Simulation summary

crystal	symmetry	system	method	maximum atomic displacement in the host lattice [angstrom]
Mg2TiSnO6	R3	neutral H in an interstitial position, 40-atom cell	PBEsol	0.228
ordered Sn0.5Ge1.5SiN4	Pm	neutral N vacancy (site 8 of 8), 28-atom cell	PBE	0.188
Y2Sc3N5	C2/m	neutral interstitial Sc, 30-atom cell	PBEsol	1.913
ordered BaHf0.5Zr0.5O3	P4/mmm	neutral Li in an interstitial position, 30-atom cell	PBEsol	0.392
Zr4WC5	R-3m	neutral H in an interstitial position, 30-atom cell	r2SCAN	0.197
CsCu2I3	Cmcm	neutral Cs interstitial, 24-atom cell	PBE	1.333
Sc2InN3	P-3m1	neutral Li interstitial, 48-atom cell	r2SCAN	0.308
Au2Ag	P-3m1	neutral O in an interstitial position, 27-atom cell	PBEsol	0.195
layered alpha-LiAlO2	-	neutral F in an interstitial position, under -0.75% of biaxial strain in the (0001) plane ({111} on the underlying cubic axes), 28-atom cell	PBEsol	0.446
ScNbSi2	Pmc21	neutral Si interstitial, 32-atom cell	PBE	0.395
MgCd2S2Se	Cm	neutral interstitial Mg, under -2.4% of biaxial strain in the (11-20) plane (on the ordered crystal's own axes), 24-atom cell	PBEsol	1.737
6H-SiC	-	neutral H in an interstitial position, 48-atom cell	PBE	0.145
CrAsBr	R3m	neutral C in an interstitial position, 24-atom cell	PBEsol	0.498
Mn3O4	I41/amd	neutral H in an interstitial position, 28-atom cell	PBEsol	0.317
SnGeSi10	Cm	neutral interstitial Ge, 36-atom cell	PBEsol	0.128
rhombohedral Sb2Se3	-	neutral Cu in an interstitial position, 35-atom cell	PBE+D3(BJ)	0.209